* amorphous HfO2 with 6.7 OH per nm², reaction O-H* + HfCl4 → O-HfCl3* + HCl at a full inhibitor layer of octylphosphonic acid (bound by OctPO3H2 + OH* → PC8H17O3* + H* + H2O; 5.0 per nm²), 1.19 nm² cell, gas at 10 Pa: transition-state theory on HSE06-D3(BJ)//r2SCAN+rVV10 (remark: not checked against measurements; a surface atom is drawn up, over an unknown barrier; from a constrained structure, not a true saddle; one patch of a glass that a learned potential made; the final products' energy is unknown; the reference layer relaxed to a lower form; with estimated vibrations) log10 of net reaction events per site per second at 150 °C, disregarding competing reactions -61.2, log10 of net reaction events per site per second at 250 °C, disregarding competing reactions -49.7, log10 of net reaction events per site per second at 350 °C, disregarding competing reactions -41.9
* clean TiN(100) surface, reaction Mo(CO)6 → Mo(CO)5* + CO* at a full inhibitor layer of pivalic acid (bound by tBuCOOH → C5H9O2* + ½ H2; 3.9 per nm²), lateral cell area 1.78 nm², under 10 Pa of gas: transition-state theory on optB88-vdW//r2SCAN+rVV10 (remark: not checked against measurements; from a constrained structure, not a true saddle; its electronic state is in doubt; the reference layer relaxed to a lower form; with estimated vibrations) log10(k/s⁻¹) from the adsorbed state at 250 °C -46.4